Simulation summary

formula, system, functional, remark, net areal density of Pt atoms added per cycle at 200 °C [atoms/nm²]
"thermal ALD of Pt on Pt(111) from Pt(MeCp)(CH3)3, then CH3CH2I, then H2", "doses: 10 Pa for 2 s then 100 Pa for 10 s then 100 Pa for 10 s, with 5 s purges", a mean-field microkinetic model on optB88-vdW//rev-vdW-DF2 (worse than guessing on published processes), "this model missed its lab check; the model has no sink for the precursor's carbon, so any that stays limits growth; no growth of Pt; that may be false, as this functional puts deposition too far uphill; a gap in growth may be false, as a full layer can jam in the model", 0.00